{"compound": "hexagonal Bi2 Hf3 V1 Zr3", "space_group": "P-62m, no. 189", "method": "SOGGA", "formation energy [eV atom⁻¹]": -0.3}
{"compound": "rhombohedral Co3 Ge3 Ni1 Si1", "space_group": "R3, no. 146", "method": "DFT-PBEsol", "density of states within about 0.2 eV of the Fermi energy [states/eV per atom]": 0.432}
{"compound": "tetragonal Fe1 Hf3 Ir2", "space_group": "P4/mmm, no. 123", "method": "PBEsol+SOC", "highest spin magnetic moment among all atomic sites [μ_B]": 1.204, "maximum magnitude of the site-projected orbital moment [μ_B]": 0.044}
{"compound": "monoclinic As2 Te5", "space_group": "C2/m, no. 12", "system": "+2% biaxial strain in the (100) plane", "method": "LAK", "density of states within about 0.2 eV of the Fermi energy [states/eV per atom]": 0.095}